Formula & Space group & Case & experiment & Method & Remark & Result \\
\hline
alpha-quartz SiO$_{2}$ & - & Cu replacing Si (Cu$_{Si}$), charge +1, spin 2, about C2 symmetry, nucleus: Si with 4 O at 1.60 to 1.65 Å, 3.08 Å from the atom with the most spin, mean of 2 alike & - & DD-PBE0 on HSE06 geometries & a lower, rearranged state exists & net spin on the atom (in its Voronoi cell) -0.002 electrons \\
amorphous Ta$_{2}$O$_{5}$ with 4.7 OH/nm² & - & reaction C3H9OSi* + H* → C3H10OSi at a full inhibitor layer of (dimethylamino)trimethylsilane (bound by SiMe3(NMe2) + H* → SiC3H9* + C2H7N; 3.9 per nm²), 1.27 nm² surface unit cell & - & r²SCAN+rVV10 & one patch of a glass that a learned potential made; the slab has a lower form & H-O distance at the transition state (a bond that the reaction forms) 1.17 Å; O-H distance at the transition state (a bond that the reaction breaks) 1.33 Å; O-Ta distance at the transition state (a bond that the reaction breaks, shorter of two) 2.30 Å; O-Ta distance at the transition state (a bond that the reaction breaks, longer of two) 2.38 Å; lower bound on the transition state's imaginary frequency 1179 cm-1; zero-point correction to the activation barrier -0.12 eV \\
Ni$_{2}$Si & Pnma, orthorhombic & - & formation enthalpy -34.1 kcal/mol (orthorhombic, 298 K) & RPBE on rescaled r²SCAN geometries & - & formation energy -0.52 eV per atom \\
reaction Ir(acac)(CO)2(g) + 9/4 N2H4(g) → Ir(s) + 4 CO(g) + 2 H2(g) + 9/4 N2(g) + 3 CH4(g) & - & acac: acetylacetonate & - & RPBE//rev-vdW-DF2 & this method missed its lab check, putting depositions too far uphill & electronic reaction energy -0.41 eV; reaction free energy with each gas at 1 bar (200 °C) -6.82 eV; reaction free energy with each gas at 1 bar (300 °C) -7.93 eV; reaction free energy with each gas at 1 bar (400 °C) -9.04 eV \\
gaseous IrCp(PF3) & - & name: (cyclopentadienyl)(trifluorophosphine)iridium & - & r²SCAN-D4//ωB97X-D3(BJ) & the singlet is spin-contaminated, so the true gap may differ much; a ground state's spin is unsure & electronic energy of the singlet relative to the triplet 0.13 eV \\
gaseous MoF2(NH2) & - & name: amidodifluoromolybdenum & - & r²SCAN-D4//ωB97X-D3(BJ) & not checked against measurements & vertical ionization energy 8.63 eV; adiabatic ionization energy 8.21 eV; vertical electron affinity 0.59 eV \\
Si$_{0.5}$Ge$_{0.5}$(100)-(2×1):H (one H per dimer atom) & - & etch step (*Si)GeH3 → *SiH + GeH2(g) (GeH2 leaving; once the site has reacted with 2 H2), before its 1.53 and 2.39 Å bonds break, the reacting Ge has bonded neighbors H at 1.53, 1.53, 1.54 Å and Si at 2.39 Å, simulation cell area 1.22 nm² & - & HSE06-D3(BJ)//r²SCAN+rVV10 with a CCSD(T) cluster correction & r2SCAN+rVV10 missed its lab check on desorption; may include the relief of strain in an etched pit; one random arrangement of the alloy & reaction energy (to the separated products) 1.99 eV \\
amorphous indium gallium zinc oxide with an atomic ratio of In:Ga:Zn = 2:1:1 & - & In atom (bonded to 5 O; 2.51 Å from the defect) at an O vacancy (charge 0; the missing O was bonded to 2 In and 2 Zn; nearest metals Zn at 1.6 Å, Zn at 1.9 Å, In at 2.1 Å, In at 2.5 Å and Ga at 3.4 Å) & - & HSE06 on r²SCAN geometries & such values missed their lab check, which had only other elements; a learned potential made the glass & quadrupole coupling C_Q of ¹¹⁵In -164 MHz \\
RuCp2 adsorbed on a free monolayer of WS2 & - & intact molecule, surface coverage 0.72 nm^-2 & - & ωB97M-V//r²SCAN+rVV10 & not checked against measurements & adsorption energy (negative if bound) -0.57 eV \\
RuCp2 adsorbed on Ru(0001) precovered with 1.9 (Cp) per nm² & - & 1.59 nm² surface supercell & - & rev-vdW-DF2 & - & longest Ru-C bond length within the adsorbate 2.19 Å; longest C-C bond length within the adsorbate 1.44 Å \\
amorphous In-Ga-Zn oxide (In:Ga:Zn = 3:2:1) & - & O atom (bonded to 1 In, 2 Ga and 1 Zn; 3.14 Å from the defect) at an O vacancy holding two H (charge +2; as one H on metal and a hydroxyl; the missing O was bonded to 2 In and 1 Zn; nearest metals In at 1.9 Å, Zn at 2.3 Å, In at 2.6 Å, Ga at 2.9 Å and Ga at 3.3 Å) & - & r²SCAN & such values missed their lab check; a learned potential made the glass & quadrupole coupling C_Q of ¹⁷O -2.65 MHz; field-gradient asymmetry η 0.88 \\
reaction cyclo[CH2CH2CH2CH2CHCH]* → cyclo[CH2CH2CH2CHCHCH]* + H* on Si-terminated C49-TiSi2(021) (axes a < c < b) & - & - & - & harmonic transition-state theory on optB88-vdW//rev-vdW-DF2 & the same calculation in rev-vdW-DF2 missed its lab check on barriers; the surface itself rearranges & log10 of the backward rate constant in s⁻¹ (300 °C, per site at unit coverages) 6.1 \\